Calculated properties

bare Al(111), ordered monolayer of the sulfonic acid C6H6O3S (R-SO3H → RSO3* + ½ H2, R = phenyl), 4.15 molecules per nm², 2 per cell | optB88-vdW on rev-vdW-DF2 geometries (remark: this kind of calculation missed its lab check; such changes were mostly too negative; noisy by about 0.05 eV; a thicker slab binds a little more weakly) | change in work function on coating -1.69 eV
adsorbate-free Rh(111) surface, ordered monolayer of the sulfonic acid C4H10O3S (R-SO3H → RSO3* + ½ H2, R = butyl), 4.02 molecules/nm², 1 per cell | BEEF-vdW on rev-vdW-DF2 geometries (remark: this kind of calculation missed its lab check; such changes were mostly too negative) | change in work function on coating -2.47 eV